the gas-phase dissociative electron attachment e⁻ + AlCl2(SH) → AlCl(SH) + Cl⁻ / PBE0-D3(BJ)//ωB97X-D3(BJ) (remark: not checked against measurements) / thermochemical threshold energy at 0 K 1.32 eV